{"compound": "Co3NiAl8", "space_group": "#221", "method": "HSE06", "calculated VBM–CBM gap [eV]": 0.00}
{"compound": "CdInPS", "space_group": "#160", "method": "r²SCAN0", "calculated minimum direct band gap [eV]": 2.547}
{"compound": "ZnCuP2O7", "space_group": "#1", "method": "PBEsol", "wavenumber of the lowest-lying optical phonon at the Brillouin zone centre (negative if imaginary) [1/cm]": 78.88}
{"compound": "ZnAlSbTe", "space_group": "#160", "method": "PET-OMat-S (machine-learned potential)", "Hill shear modulus [GPa]": 25.56, "aggregate Young's modulus Y (VRH) [GPa]": 64.61, "second-order elastic constant C11 [GPa]": 83.16, "second-order elastic constant C12 [GPa]": 29.05, "second-order elastic constant C13 [GPa]": 23.29, "second-order elastic constant C33 [GPa]": 93.48}
{"compound": "Lu3YO", "space_group": "#221", "system": "at 0.5 GPa", "method": "HSE12s", "calculated VBM–CBM gap [eV]": 0.00}
{"compound": "Ca2AuCuP2", "space_group": "#187", "system": "+1% biaxial strain in the (10-10) plane", "method": "HSE06", "wavenumber of the lowest-lying optical phonon at the Brillouin zone centre (negative if imaginary) [1/cm]": 74.07}
{"compound": "Heusler NbCo2Al", "space_group": "#225", "method": "PBEsol", "net magnetic moment μ [μB/atom]": 0.50, "observed": "saturation moment per atom = 0.338 μB (L2_1)"}
{"compound": "β-cristobalite-type germanium dioxide", "space_group": "#122", "system": "+1.2% uniaxial strain along [001]", "method": "DD-RSH-CAM", "calculated VBM–CBM gap [eV]": 8.65, "observed": "unstrained GeO2 (rutile, P42/mnm): band gap = 4.68 eV"}